First-principles data

ordered W0.75Mo0.25 (R-3m), (0001) biaxial strain, ε = +1% by r²SCAN => cell volume per atom 16.1 A^3/atom
Mn2IrCu (Pmmm), uniaxial [100] strain of +2.4%, laterally clamped by PBE => avg. NN distance r_NN 2.605 angstrom, min. Mn–1NN distance 2.584 angstrom, maximum distance from Mn to its first-shell neighbors 2.790 angstrom
ordered Ta0.5Nb0.5Ru3 (P4/mmm) by PET-OMat-S (machine-learned potential) => ΔH_f -0.14 eV atom⁻¹
ordered AlP0.2As0.8 (Cm) by PBEsol => computed E_gap 1.32 eV
CaIrO3-type Ga2O3 (Cmcm) by PBEsol => structural energy difference relative to the C2/m form 251.2 meV/atom
MoOs2Al (Fm-3m) by r2SCAN+rVV10 => DOS near E_F (about ±0.2 eV) 0.606 states/eV per atom, mean Fermi velocity ⟨v_F⟩ 3.643 10⁵ m/s
Li2NbBiO6 (R3) by PBEsol => electron effective mass 0.62 m_e
BeCdSi2P4 (I-4) by PBE => static dielectric constant ε_0 12.3